First-principles data

compound  symmetry  case  method  remark  result
CuAl2  I4/mcm  Cu vacancy  r2SCAN  this method missed its lab check on diffusion in compounds  migration barrier in the basal plane 1.39 eV; sum of defect formation energy and basal-plane migration barrier, stoichiometric crystal at 300 °C 2.23 eV; migration energy along the c axis 0.87 eV; activation enthalpy for diffusion parallel to c, ΔHf + ΔHm, at stoichiometry and 300 °C 1.71 eV
H/Si(110) at a coverage of one H on every top-layer Si atom  -  etch step (*Si)(*SiH)2SiF + HCl(g) → (*SiH)2SiClF + *SiH (HCl breaking the Si-Si back bond), computational cell spanning 1.25 nm² in the surface plane  r2SCAN+rVV10  this method missed its lab check on barriers  energy barrier from the adsorbed reactants to the transition state 2.08 eV; relative TS energy (separated reactants = 0) 1.85 eV; reverse activation barrier 2.48 eV
Al2O3/SiO2 on Si(001)  -  O atom (bonded to 1 Si at 1.65 Å and 2 Al at 1.79 to 2.00 Å; 0.1 Å into the amorphous Al2O3 from the SiO2/Al2O3 interface nearest the channel's upper face) in a stack  r2SCAN ΔSCF on HSE06 geometries  atoms' shifts narrowly missed their lab check; one small model of the interface; includes this model's interface dipole  O 1s BE shift (vs. mean line inside the a-SiO2 on top of the channel) 0.51 eV
nickel monoaluminide  #221  freestanding 0.74-nm-thick (111)-oriented thin film, 9 atomic planes, Al termination on each side, ordered H adsorption on the top surface at 7.1 atoms nm⁻², [1-21] transport at 300 K  r2SCAN  not checked against measurements  conductance per unit width in the ballistic limit 6.89 G₀/nm; Sharvin conductance per unit cross section GSh/A 0.718 ×10¹⁵ S/m²; (G_bal/A)/(G_bal/A)_bulk 0.686; bulk-normalized conductivity (CRTA, same τ as bulk) 0.575; ballistic conductance relative to the clean film along the same crystal direction 0.760
amorphous MoO3 with 4.1 OH per nm² (a model of molybdenum's native oxide)  -  reaction OH* + EtOH → OEt* + H2O (EtOH = ethanol), 1.46 nm² cell  HSE06-D3(BJ)//r2SCAN+rVV10  r2SCAN+rVV10 missed its lab check on barriers; one patch of a glass that a learned potential made  Ea from the adsorbed state 0.91 eV; ETS − E(separated reactants) -0.15 eV
wurtzite Al0.75Sc0.25N with Hf on 8.33% of the cation sites and C on 8.33% of the anion sites  -  stress-free, one quasi-random Al32Sc12Hf4C4N44 cell, single domain  r2SCAN  not checked against measurements  second-order elastic constant C11 309 GPa; second-order elastic constant C12 153 GPa; second-order elastic constant C13 127 GPa; second-order elastic constant C33 230 GPa; second-order elastic constant C44 108 GPa
Cu/Ru(2 ML)/Rh(111) (single adatom, pseudomorphic film)  -  -  transition-state theory on RPBE with PBEsol's prefactor  not checked against measurements; the added element's arrangement is assumed; only a scale, as the barrier is under 3 kT  hopping rate per path in the easiest direction at 100 °C 1.1e+11 s⁻¹; hopping rate per path in the easiest direction at 250 °C 2.5e+11 s⁻¹; hopping rate per path in the easiest direction at 400 °C 4e+11 s⁻¹
a free-standing (110) film of 2 cation layers cut from tetragonal (P42/nmc) ZrO2  -  indexed on a 3.6 × 3.6 × 5.2 Å cell, in-plane lattice relaxed, with areas as cut, bare, held to its symmetry  one-shot HSE06 on r2SCAN+rVV10 orbitals and geometries  not checked against measurements; the film left that phase as it relaxed, and what it became depends on the search  surface excess energy per unit area relative to the parent crystal, averaged over both sides 2.233 J m-2; energy measured from that of the bulk P21/c monoclinic structure 1940.2 meV per cation
cubic (zinc blende) GaN with 12.5 cation% substitutional Mg and compensating N vacancies (4.17% of N sites)  -  zero external stress, random alloy modelled by one Ga42Mg6N46 SQS  HSE06 on r2SCAN+rVV10 geometries  not checked against measurements  valence band offset relative to the wurtzite phase (anion-aligned) -0.08 eV; CBM offset from the wurtzite phase with alignment at the anions 0.21 eV
gas-phase reaction AlHBr2 → AlBr + HBr  -  -  transition-state theory on PBE0-D3(BJ) with Lindemann falloff  the same calculation in ωB97M-V missed its lab check on main-group rates  log10(k/s⁻¹) at 300 °C and 100 Pa N2 -10.9
amorphous SiBCN with 8 at.% H (Si28B24N54C8H10 model)  -  reaction Si-C + H2O → Si-OH + H-C of one molecule with one Si-C bond, arithmetic mean across 3 typical bonds  rev-vdW-DF2 on r2SCAN+rVV10 geometries  the same calculation in r2SCAN+rVV10 missed its lab check on reaction energies; the glass is a bond-switching model; this glass's gap and easiest reactions may be those of defects; many such bonds gave no path; at some sites the attacked bond doesn't fully break  energy change on reaction, starting from the free gas and the gas-free glass (negative when favoured) 1.70 eV
HfSi2  Cmcm  0.2 at.% excess Hf  PBEsol + transition-state theory with r2SCAN vibrations  the same calculation in r2SCAN missed its lab check on diffusion in compounds; a lower path may exist  Ea(Si, ∥ c, 300 °C) for net transport, non-tracer 0.35 eV; base-10 logarithm of the net-transport diffusion coefficient of silicon along [001], as distinct from its tracer value, in cm²/s at 100 °C -9.5; base-10 logarithm of the net-transport diffusion coefficient of silicon along [001], as distinct from its tracer value, in cm²/s at 300 °C -7.9; base-10 logarithm of the net-transport diffusion coefficient of silicon along [001], as distinct from its tracer value, in cm²/s at 400 °C -7.4
Si0.5Ge0.5(100)-(2×1), initially with one H on each dimer atom, in which 3.3 H per nm² have been swapped for Br  -  simulation cell with a 1.23 nm² cross-section parallel to the surface  HSE06//r2SCAN+rVV10  one random arrangement of the alloy; r2SCAN+rVV10 missed its lab check on level shifts  ΔE_vac vs. the unmodified surface (referenced to the potential deep in the slab) 0.64 eV
A15 BiNb3  -  after r2SCAN structural relaxation  LAK + Boltzmann transport with a constant mean free path  not checked against measurements  transverse orbital magnetoresistance Δρ/ρ at Bλ = 100 T nm (averaged over three axes) 8.4 %; transverse orbital magnetoresistance Δρ/ρ at Bλ = 1000 T nm (averaged over three axes) 140 %; orbital LMR at B × MFP = 100 T nm (mean of three axes) 3.2 %; orbital LMR at B × MFP = 1000 T nm (mean of three axes) 34 %
a-SiCN:H with 39 at.% H (modeled as Si36N22C28H54)  -  reaction Si-N + HF → Si-F + H-N of one molecule with one Si-N bond, one representative scissile bond of 1.73 Å making angles of 100° and 131° at N, first shells: 1 H and 3 N around the attacked Si, 3 Si around the leaving N  rev-vdW-DF2 on r2SCAN+rVV10 geometries  barely checked against measurements; the glass is a bond-switching model; probably about 0.2 eV too low, to judge by coupled cluster on molecules; the attacked bond doesn't fully break; a higher saddle may lie on the way  transition-state energy relative to the gas-phase molecule and pristine glass 0.91 eV; activation energy relative to the molecule's lowest-energy state next to the bond 1.46 eV
amorphous In-Ga-O with In:Ga = 1:2  -  O atom (bonded to 2 In and 1 Ga at 1.85 to 2.22 Å), melt-quench model no. 2, without defects  r2SCAN  such values missed their lab check; a learned potential made the glass  NQCC C_Q for ¹⁷O 5.89 MHz; quadrupole asymmetry parameter η 0.26
Cr single atom on defective free-standing 1H-MoSe2 monolayer with a four-atom vacancy (1 Mo + 3 neighbouring Se) cut from the upper side  -  at the first-order saddle point of the penetration path  r2SCAN+rVV10  -  out-of-plane position relative to the sheet centre plane -0.15 Å; net Bader charge of Cr 0.81 e; Hirshfeld spin moment of Cr 3.04 μB; total spin magnetic moment 2 μB; nearest-neighbour Cr–Se distance 2.31 Å; nearest-neighbour Cr–Mo distance 2.65 Å
CH3NCH2 adsorbed on the (111) facet of CoSi2 with Si as the terminating layer  -  -  r2SCAN+rVV10//rev-vdW-DF2  the same calculation in rev-vdW-DF2 missed its lab check on binding energies  free energy of adsorption with harmonic vibrational contributions at 200 °C and 10 Pa -0.36 eV; free energy of adsorption with harmonic vibrational contributions at 300 °C and 10 Pa -0.07 eV; free energy of adsorption with harmonic vibrational contributions at 400 °C and 10 Pa 0.21 eV
wurtzite beryllium monoxide  #186  H interstitial defect, most stable configuration on the diffusion path  PBEsol  not checked against measurements  relaxation volume for q = -1, EF at the VBM 6.5 Å^3; relaxation volume in charge state -1 with the Fermi level at the conduction band minimum -1.2 Å^3
beta-Si3N4  P63/m  Ir on Si's site, net spin 0 μB at charge -3 and 1 μB at charge -4  HSE06  an unsure charge correction; such values missed their lab check  emission linewidth at 0 K for hole capture by the -4 charge state 0.49 eV
the reaction SiHBr3* → SiHBr2* + Br* on Si-terminated tetragonal WSi2(112)  -  -  harmonic transition-state theory on rev-vdW-DF2  this method missed its lab check on barriers  log10(kf/s⁻¹) at 200 °C 9.3; log10(kf/s⁻¹) at 300 °C 9.9; log10(kf/s⁻¹) at 400 °C 10.3; log10 of the reverse rate constant in s⁻¹ at 300 °C, per site at unit coverages -3.5; reactive sticking coefficient at 300 °C (log10) -2.9
clean Ru(0001) surface  -  reaction HexSH → C6H13S* + H* (by C-H scission; HexSH = hexanethiol), cell footprint 1.01 nm²  RPBE//r2SCAN+rVV10  not checked against measurements  energy of the adsorbed products relative to the separated reactants, with surface annealing -0.20 eV
cleavage of chlorine from surface-bound SiClOH, with SiOH and Cl both staying adsorbed, on Mo3Si(110) terminated by silicon  -  -  harmonic transition-state theory on optB88-vdW//rev-vdW-DF2  the same calculation in rev-vdW-DF2 missed its lab check on barriers  log10(kf/s⁻¹) at 200 °C 9.8; log10(kf/s⁻¹) at 300 °C 10.4; log10(kf/s⁻¹) at 400 °C 10.9; log10 of the reverse rate constant in s⁻¹ at 300 °C, per site at unit coverages 10.7
clean Mo(110) surface  -  reaction [C4H9O3P]H* + Hf(NMe2)4 → [C4H9O3P]Hf(NMe2)3* + HNMe2 (Hf(NMe2)4 = tetrakis(dimethylamido)hafnium) at a full inhibitor layer of butylphosphonic acid (bound by BuPO3H2 → PC4H10O3* + ½ H2; 5.9 per nm²), at a gas pressure of 10 Pa, in a 1.54 nm² simulation cell  transition-state theory on optB88-vdW//r2SCAN+rVV10  not checked against measurements; from a constrained structure, not a true saddle; the final products' energy is unknown; with estimated vibrations  log10(net TOF / s⁻¹) at 150 °C, without competing reactions -62.4; log10(net TOF / s⁻¹) at 250 °C, without competing reactions -51.7; log10(net TOF / s⁻¹) at 350 °C, without competing reactions -44.4
SiMe3(NEt2) adsorbed on amorphous SiO2 with 4.1 F per nm²  -  molecularly adsorbed at 0.69 per nm²  ωB97M-V//r2SCAN+rVV10  not checked against measurements; one small patch, and a learned potential made the glass; the surface is metastable, as it has a lower form  adsorption energy (negative if bound) -0.72 eV
w-BeO:Mg with Mg at 41.7% of cation sites  -  zero external stress, random alloy modelled by one Be28Mg20O48 SQS  r2SCAN  not checked against measurements  κ⊥ (static, perpendicular to c, fixed strain) 9.60; static relative permittivity εr along c at constant strain 9.78; εxx^∞ (x ⊥ c) 2.90; ε∞,∥ 2.94
B32 ZnLi  -  J ⟂ [1-10] within the (110) surface plane, single crystal, Fuchs-Sondheimer-type diffuse surfaces with p = 0  r2SCAN + a Boltzmann size-effect model  not checked against measurements; its bulk resistivity comes from a calculation that missed its lab check  295 K resistivity of a square nanowire, 5 nm × 5 nm cross-section 23.8 uOhm cm; 295 K resistivity of a square nanowire, 10 nm × 10 nm cross-section 15.5 uOhm cm; 295 K resistivity of a square nanowire, 20 nm × 20 nm cross-section 11.2 uOhm cm
CH3C(O)CC(CH3)O* dissociation to CH3C(C)O* + CH3CO* over the Ru/Si-terminated CsCl-type RuSi(110) slab  -  -  harmonic transition-state theory on rev-vdW-DF2  this method missed its lab check on barriers  log10(kf/s⁻¹) at 200 °C 2.0; log10(kf/s⁻¹) at 300 °C 3.8; log10(kf/s⁻¹) at 400 °C 5.0; log10 of the reverse rate constant in s⁻¹ at 300 °C, per site at unit coverages 7.1
Si-terminated tetragonal MoSi2(112) surface with one Si atom at 4.4 Å depth replaced by Br  -  -  r2SCAN+rVV10 on rescaled rev-vdW-DF2 geometries  the same calculation in rev-vdW-DF2 missed its lab check on pure metals  substitution energy of Br for Si (Br referenced to gas-phase HBr minus ½ H2, Si to solid Si) 4.05 eV
borophosphosilicate glass with a 3:2:14 molar ratio of boron to phosphorus to silicon (model composition Si28B6P4O75)  -  reaction P=O + NH3 → P(NH2)-OH of one molecule with one P=O bond, at one 1.46 Å bond picked for a low product, with the attacked P bonded to 4 O, and the double bond's O to 1 P  transition-state theory on r2SCAN+rVV10  not checked against measurements; the glass is a bond-switching model; other bonds change too; may be several orders of magnitude too high; no tunnelling or back reaction  log10 of the rate in s⁻¹, normalized per bond, at the equilibrium gas loading for 1 bar and 25 °C -42.2
near-interface Si dangling bond with three O back-bonds at SiO2/Si(001)  -  3.1 Å into the amorphous SiO2 from interface 1, total charge +1, reaction: Si-H + H on an anion → bare Si + H2  r2SCAN + transition-state theory with a kT/h prefactor  one path at one site in one model; the H2 is bound to the site; the same calculation in HSE06 missed its lab check  log10 of the ZPE-corrected forward rate constant in s⁻¹ at 125 °C 1.9; log10 of the ZPE-corrected forward rate constant in s⁻¹ at 400 °C 6.6; log10(k_reverse [s⁻¹]) at 125 °C, incl. ZPE 11.0; log10(k_reverse [s⁻¹]) at 400 °C, incl. ZPE 12.0
isolated tin adatom on an unsupported 2H-MoSe2 monolayer  -  -  r2SCAN+rVV10 + spin-orbit coupling  such values missed their lab check  double donor level (2+/+) above Ev -0.27 eV; double donor level (2+/+) below Ec 1.74 eV; vacuum-referenced (+2/+1) charge transition level -5.75 eV; donor level (+/0) above Ev 0.61 eV; donor level (+/0) below Ec 0.85 eV; vacuum-referenced (+1/0) charge transition level -4.87 eV